Calculations on an O atom (bonded to P) of gaseous butylphosphonic acid (BuPO3H2) (isolated molecule) with r2SCAN+rVV10 yield a d_O-P of 1.47 Å.
Calculations on a defect pair of an interstitial oxygen atom and a phosphorus-for-silicon substitution in beta-silicon nitride (Cs geometry, charge q = -1) with HSE06 at r2SCAN's lattice yield an O-P bond distance at the defect site of 1.486 Å.